Computed values

Sn3GeO5 in P21 by r2SCAN -> averaged LO-phonon energy E_LO 36 meV
Mg4SiS6 in Cc, #9 by r2SCAN -> averaged LO-phonon energy E_LO 33 meV
Al3O3(PO4) in R3m, #160 by r2SCAN -> averaged LO-phonon energy E_LO 97 meV
SrCuScTeS2 in Cmcm, #63 by r2SCAN -> averaged LO-phonon energy E_LO 30 meV
VIrSn in F-43m by r2SCAN -> averaged LO-phonon energy E_LO 31 meV
KHC3O2 in P21/c, #14 by r2SCAN -> averaged LO-phonon energy E_LO 34 meV
CaSn2O4 in Imma, #74 by r2SCAN -> averaged LO-phonon energy E_LO 54 meV
chlorargyrite (silver chloride) by r2SCAN -> averaged LO-phonon energy E_LO 22 meV
Tl2Pt2O7 in Fd-3m by r2SCAN -> averaged LO-phonon energy E_LO 30 meV
AgScSeS in R3m, #160 by r2SCAN -> averaged LO-phonon energy E_LO 33 meV
barium metavanadate (BaV2O6) in C2/m, #12 by r2SCAN -> averaged LO-phonon energy E_LO 53 meV
zinc oxide (ZnO) by r2SCAN -> averaged LO-phonon energy E_LO 70 meV
BiAu3O6 in C2/m, #12 by r2SCAN -> averaged LO-phonon energy E_LO 20 meV
ThNiSn in F-43m by r2SCAN -> averaged LO-phonon energy E_LO 20 meV
BiAl2Se4 in P4/nnc by r2SCAN+rVV10 and r2SCAN -> averaged LO-phonon energy E_LO 23 meV
α-bismuth telluride by r2SCAN+rVV10 and r2SCAN -> averaged LO-phonon energy E_LO 15 meV
Cu2HfTe2S in C2/m, #12 by r2SCAN -> averaged LO-phonon energy E_LO 21 meV
YBi(PO4)2 in I-4m2, #119 by r2SCAN -> averaged LO-phonon energy E_LO 59 meV
ScGa7N8 in Cm by r2SCAN -> averaged LO-phonon energy E_LO 90 meV
Ba2YAlS5 in Cmc21 by r2SCAN+rVV10 and r2SCAN -> averaged LO-phonon energy E_LO 33 meV
Sr2MgS3 in Pnma, #62 by r2SCAN -> averaged LO-phonon energy E_LO 34 meV
HfOSe in P213, #198 by r2SCAN -> averaged LO-phonon energy E_LO 47 meV
SrLuCuSe3 in Cmcm, #63 by r2SCAN -> averaged LO-phonon energy E_LO 22 meV
BeSnP2 in I-42d by r2SCAN -> averaged LO-phonon energy E_LO 42 meV